Computed values

We ran r2SCAN-D4//ωB97X-D3(BJ) on the gas-phase dissociative ionization e⁻ + GaMe(SiMe3) → GaMe⁺ + SiMe3 + 2 e⁻ (remark: not checked against measurements) and found that its reaction threshold energy from thermochemistry at 0 K is 9.02 eV.
When the gas-phase dissociative electron attachment e⁻ + TeMeBr → TeBr⁻ + CH3 is calculated with r2SCAN-D4//ωB97X-D3(BJ) (remark: not checked against measurements), the reaction threshold energy from thermochemistry at 0 K is -0.26 eV.
We ran r2SCAN-D4//ωB97X-D3(BJ) on H⁻ production by DEA to gas-phase HCS with CS as the neutral fragment (remark: not checked against measurements) and found that its reaction threshold energy from thermochemistry at 0 K is 1.74 eV.
When COCl$_{2}$⁺ formation from gas-phase CCl$_{3}$O (e⁻ + CCl$_{3}$O → COCl$_{2}$⁺ + Cl + 2e⁻) (parent molecule: trichloromethoxy radical) is calculated with PBE0-D3(BJ)//ωB97X-D3(BJ) (remark: not checked against measurements), the reaction threshold energy from thermochemistry at 0 K is 10.74 eV.
When the gas-phase dissociative electron attachment e⁻ + BMe2(OH) → BMe2 + OH⁻ is calculated with CCSD(T)//ωB97X-D3(BJ) (remark: not checked against measurements), the reaction threshold energy from thermochemistry at 0 K is 4.62 eV.
When the gas-phase dissociative electron attachment e⁻ + C2F5COF → CF2CFO + CF3⁻ (parent molecule: pentafluoropropionyl fluoride) is calculated with r2SCAN-D4//ωB97X-D3(BJ) (remark: not checked against measurements), the reaction threshold energy from thermochemistry at 0 K is 1.66 eV.
We ran B2GP-PLYP-D3(BJ)//ωB97X-D3(BJ) on the dissociative attachment process e + SiHClI → I + SiHCl⁻ in the gas phase (remark: not checked against measurements) and found that its reaction threshold energy from thermochemistry at 0 K is 0.85 eV.
We ran ωB97M-V//ωB97X-D3(BJ) on the gas-phase dissociative ionization e⁻ + IrMe(CO)2 → IrMe(CO)⁺ + CO + 2 e⁻ (remark: not checked against measurements) and found that its reaction threshold energy from thermochemistry at 0 K is 9.75 eV.
When the gas-phase dissociative electron attachment e⁻ + Ru(acac)2(CO)2 → Ru(acac)(CO)2 + acac⁻ (acac: acetylacetonato) is calculated with PBE0-D3(BJ)//ωB97X-D3(BJ) (remark: not checked against measurements), the reaction threshold energy from thermochemistry at 0 K is 0.36 eV.
When the gas-phase dissociative ionization e⁻ + BBr3(PMe3) → BBr3⁺ + PMe3 + 2 e⁻ is calculated with PBE0-D3(BJ)//ωB97X-D3(BJ) (remark: not checked against measurements), the reaction threshold energy from thermochemistry at 0 K is 11.88 eV.
When the gas-phase electron-impact dissociative ionization Mo(PH$_{3}$) + e⁻ → Mo⁺ + PH$_{3}$ + 2e⁻ is calculated with CCSD(T)//ωB97X-D3(BJ) (remark: not checked against measurements; a species has a lower, rearranged form), the reaction threshold energy from thermochemistry at 0 K is 7.23 eV.
We ran B2GP-PLYP-D3(BJ)//ωB97X-D3(BJ) on the F⁻ + CFCl$_{2}$⁺ ion-pair channel of gas-phase CF$_{2}$Cl$_{2}$ under electron impact (remark: not checked against measurements) and found that its reaction threshold energy from thermochemistry at 0 K is 9.60 eV.